Mg3ZnTe4 in P-43m, (100) surface by r²SCAN+rVV10 => surface energy γ 0.62 J m⁻²
tetragonal Ga4 Sb2 Sn1 Te1 in I-42m, no. 121, (110) face by r2SCAN => surface energy γ 0.53 J m⁻²
trigonal ordered Ge0.5Si0.5 in P-3m1, no. 164, (11-20) face by r2SCAN => surface energy γ 1.22 J m⁻²
orthorhombic Al2 Cu3 La1 in Cmmm, no. 65, (130) face by r2SCAN => surface energy γ 1.45 J m⁻²
orthorhombic O4 Rb2 Sn1 Zn1 in C2221, no. 20, (110) face by r2SCAN => surface energy γ 0.35 J m⁻²
theta-Ni2Si, (10-13) face, NSP calculation by r2SCAN => surface energy γ 1.99 J m⁻²
monoclinic Cd3 Ge1 S6 Sr1 in Cc, no. 9, (001) face by r2SCAN => surface energy γ 0.47 J m⁻²
triclinic Co1 Ni7 Si8 in P-1, no. 2, (10-1) face, NSP calculation by r2SCAN => surface energy γ 2.01 J m⁻²
monoclinic Lu12 N1 O41 P1 Zr11 in Cm, no. 8, (101) face by r2SCAN (remark: perhaps lowered by a distortion) => surface energy γ 1.30 J m⁻²
ScNi3 in Cmcm, (010) surface by r2SCAN => surface energy γ 2.00 J m⁻²
orthorhombic O6 Sb1 Sr2 V1 in Cmc21, no. 36, (130) face by r2SCAN => surface energy γ 0.45 J m⁻²
trigonal As1 B2 P1 in P3m1, no. 156, (11-21) face by r²SCAN+rVV10 => surface energy γ 2.03 J m⁻²
rhombohedral Li1 Mg4 Sb1 Te3 in R3m, no. 160, (01-11) face by r²SCAN+rVV10 => surface energy γ 0.56 J m⁻²
orthorhombic ordered TiGe0.5Si0.5 in Pmn21, no. 31, (121) face by r2SCAN => surface energy γ 1.62 J m⁻²
trigonal Bi1 I1 Te3 V2 in P3m1, no. 156, (01-13) face by r²SCAN+D4 (remark: may be polar) => surface energy γ 0.52 J m⁻²
Si3O6S in P1, (1-10) surface by r2SCAN (remark: may be polar) => surface energy γ 1.22 J m⁻²
triclinic Al1 F19 H20 Mg3 O21 Zn16 in P1, no. 1, (001) face by r2SCAN => surface energy γ 0.71 J m⁻²
TiGe2O6 in Pbcn, (111) surface by r2SCAN => surface energy γ 1.36 J m⁻²
spinel MgIn2Se4, (210) face by r²SCAN+rVV10 => surface energy γ 0.55 J m⁻²
hexagonal Er1 In1 Ni1 in P-62m, no. 189, (20-21) face, NSP calculation by r2SCAN => surface energy γ 1.31 J m⁻²
OsPd11Au4Sn16 in P-3m1, (10-10) surface by r2SCAN => surface energy γ 0.94 J m⁻²
orthorhombic Br5 Gd1 K2 in Pnma, no. 62, (011) face by r2SCAN => surface energy γ 0.16 J m⁻²
Ni(NO3)2 in R-3, (02-21) surface by r²SCAN+U+rVV10 => surface energy γ 0.45 J m⁻²
hexagonal Ca1 Rh3 Zn2 in P6/mmm, no. 191, (30-31) face by PBEsol => surface energy γ 1.60 J m⁻²
rhombohedral ordered SnTe0.125S0.875 in R3, no. 146, (11-23) face by r²SCAN+rVV10 => surface energy γ 0.36 J m⁻²
Zr2WRe3 in R-3, (11-23) surface by r2SCAN => surface energy γ 3.05 J m⁻²
Ni20InSn2B6 in Fm-3m, (111) surface, no spin by r2SCAN => surface energy γ 1.90 J m⁻²
monoclinic Fe1 Si1 in C2/m, no. 12, (100) face by r2SCAN => surface energy γ 1.76 J m⁻²
cubic Al16 Co7 Ti6 in Fm-3m, no. 225, (211) face by r2SCAN => surface energy γ 2.14 J m⁻²
Sc2ZrRe5 in R-3m, (11-20) surface by r2SCAN => surface energy γ 2.79 J m⁻²
orthorhombic Ge1 K1 O4 Y1 in Pnma, no. 62, (010) face by r²SCAN+rVV10 => surface energy γ 0.76 J m⁻²
tetragonal Cr2 Cu1 O4 in I41/amd, no. 141, (110) face by r²SCAN+U => surface energy γ 1.51 J m⁻²